DFT results

Mg<sub>2</sub>HfZr<sub>3</sub>N<sub>6</sub> [C2/m], (010) surface plane, 9.5 Å thin film | r2SCAN | surface energy per unit area 2.52 J m-2
Ni<sub>2</sub>GaP [P2<sub>1</sub>/c], (001) surface plane, 7.8 Å thin film | r2SCAN+rVV10 | surface energy per unit area 2.12 J m-2
wurtzite-stannite Cu<sub>2</sub>CdSiS<sub>4</sub>, manganese incorporated on the silicon sublattice, substituted fraction x = 1/4 | r2SCAN | substitution energy 0.49 eV
SrCaZnS3 [Cmcm] | r2SCAN | cell volume per atom 23.3 Å3/atom
Ca<sub>5</sub>Bi<sub>3</sub> [P6<sub>3</sub>/mcm], neutral calcium vacancy defect (3-fold site), calcium-rich, 32 atoms/cell | HSE06 (remark: doubtful: it includes the strain energy of another functional's geometry) | E<sub>form</sub> 1.31 eV
Cd<sub>2</sub>SnSe<sub>4</sub> [I-4] | HLE16 (remark: doubtful) | hole eff. mass (directional harmonic avg.) 0.606 m_0
TaPd<sub>3</sub> [Pmmn] | PBEsol | θ<sub>D</sub>^el 331.1 K
EuZn<sub>2</sub>Sn<sub>2</sub> [P4/nmm], (100) surface plane, 4.5 Å thin film | HISS | theoretical band gap 0.00 eV
ZnTe [P6<sub>4</sub>22], arsenic incorporated on the zinc sublattice, substituted fraction x = 1/12 | PBEsol | substitution energy 1.91 eV
ZnO [P3m1], Cd substituting for Zn (site 4 of 5), 1 in 15 | PBEsol | substitution energy 1.08 eV
ScRhCuSi2 [I-4m2], neutral Si-on-Cu antisite, 25-atom cell, from the pure elements | SCAN+rVV10 (remark: doubtful: it includes the strain energy of another functional's geometry) | E<sub>form</sub> 0.32 eV
TlMnCl3 [Pnma], (001) surface, 21.7 Å film | r2SCAN | maximum site-projected spin moment 4.534 μ_B